DFT results

| crystal | symmetry | method | remark | average electron effective mass [m₀] |
|---|---|---|---|---|
| hexagonal ordered Cs₂NaP₀.₅As₀.₅ | P-6m2 | r2SCAN+SOC | - | 0.19 |
| rhombohedral Al₂YSc₂N₅ | R-3m | hybrid DFT (HSE06) | - | 0.33 |
| cubic Na₂KP | Fm-3m | DFT-PBEsol | - | 0.12 |
| ZrSnC2 | P3m1 | SCAN+rVV10 | doubtful | 0.51 |
| orthorhombic Zn₃CaMgTe₅ | Imm2 | SG4 | - | 0.13 |
| tetragonal KRb₅O₂Te | P4/mmm | DFT-PBEsol | doubtful: the gap is so narrow that the bands may be inverted | 0.33 |
| triclinic TiCu₂BaTe₃Se | P1 | rev-vdW-DF2 | doubtful | 0.97 |
| rhombohedral In₄SrBa₂O₉ | R32 | DFT-PBEsol | - | 0.27 |
| tetragonal AlKSe₂ | I4/mcm | DFT (LDA) | doubtful | 0.21 |
| cubic HfCa₆Se₈ | Fm-3m | DFT-PBEsol | - | 0.50 |
| trigonal SnKP | P3m1 | DFT (r2SCAN) | doubtful | 0.15 |
| GaAl2BN4 | I-42m | DFT (r2SCAN) | - | 0.39 |